Calculated properties

Within transition-state theory on RPBE with r2SCAN+rVV10's prefactor, the Mo monomer on Al(111) with a quarter of the first-layer atoms replaced by Pd (remark: not checked against measurements; the adatom is partly embedded, or the surface buckles under it; functionals disagree on its spin; the added element's arrangement is assumed; the prefactor is assumed, and may be tenfold off; only a scale, as the barrier is under 3 kT) is found to have a rate per path of exchange with a surface atom (25 °C) of 5.2e+11 s⁻¹, a rate per path of exchange with a surface atom (100 °C) of 8.2e+11 s⁻¹, a rate per path of exchange with a surface atom (250 °C) of 1.4e+12 s⁻¹ and a rate per path of exchange with a surface atom (400 °C) of 1.9e+12 s⁻¹.
Within transition-state theory on PBEsol with r2SCAN+rVV10's prefactor, the Co monomer on Cu(100) with a quarter of the first-layer atoms replaced by Pt (remark: not checked against measurements; the added element's arrangement is assumed; the prefactor is assumed, and may be tenfold off) is found to have a rate per path of exchange with a surface atom (25 °C) of 0.00051 s⁻¹, a rate per path of exchange with a surface atom (100 °C) of 0.79 s⁻¹, a rate per path of exchange with a surface atom (250 °C) of 3400 s⁻¹ and a rate per path of exchange with a surface atom (400 °C) of 350000 s⁻¹.